DFT results

[DFT-PBEsol] hexagonal MgNb2N3 (magnesium niobium nitride) in P6_3/mcm: shear modulus = 203 GPa, Young's modulus = 490 GPa
[DFT-r2SCAN] HoGa2 in P6/mmm: shear modulus = 63 GPa, Young's modulus = 152 GPa
[DFT-r2SCAN] tetragonal BaOs4Si4 (barium osmium silicide) in I4/m: shear modulus = 76 GPa, Young's modulus = 200 GPa
[DFT-r2SCAN] orthorhombic W2ReB6 (tungsten rhenium boride) in Cmcm: shear modulus = 275 GPa, Young's modulus = 646 GPa
[r²SCAN+U] monoclinic MgNiP2O7 in P2_1: shear modulus = 42 GPa, Young's modulus = 101 GPa
[DFT-r2SCAN] hexagonal LaPt4Cu intermetallic in P-6m2: shear modulus = 60 GPa, Young's modulus = 161 GPa
[DFT-r2SCAN] tetragonal GaSnNbO6 (gallium tin niobium oxide) in I-4: shear modulus = 92 GPa, Young's modulus = 239 GPa
[DFT-r2SCAN] hexagonal Sc2Ti3B10 (scandium titanium boride) in P6/mmm: shear modulus = 245 GPa, Young's modulus = 544 GPa
[r²SCAN+rVV10] Pb4Bi3 in R-3: shear modulus = 8 GPa, Young's modulus = 22 GPa
[r²SCAN+rVV10] monoclinic ordered ZrSe1.5S1.5 in Pm: shear modulus = 21 GPa, Young's modulus = 53 GPa
[DFT-r2SCAN] monoclinic Pd3Ga2O9 (palladium gallium oxide) in C2/m: shear modulus = 31 GPa, Young's modulus = 80 GPa
[DFT-r2SCAN] cubic Ba16Ga8TaNb7O48 in Fm-3m: shear modulus = 92 GPa, Young's modulus = 234 GPa